Formula	Symmetry	Theory	Remark	Result
orthorhombic Y2FeNi2	Cmce	DFT (r2SCAN)	not an altermagnet	spin polarisation of the current along its most favourable direction 0.00 %; maximum altermagnetic spin splitting 0.00 eV; average AM spin splitting 0.000 eV
monoclinic Ta5B3	P2/m	DFT (r2SCAN)	the magnetic order is undecided	largest atomic magnetic moment 0.20 Bohr magnetons; μ_0M 0.00 T; absolute value of the spin polarization at E_F 0.00 %; magnetic energy difference ΔE = E_other − E_FM (lowest-energy other order) -2 meV per magnetic atom
monoclinic Al2IrO5	C2/m	DFT (r2SCAN)	-	net magnetization 0.0 μ_B/atom
Pb3Zn2S4	R-3m	r2SCAN+rVV10	-	compression modulus 59 GPa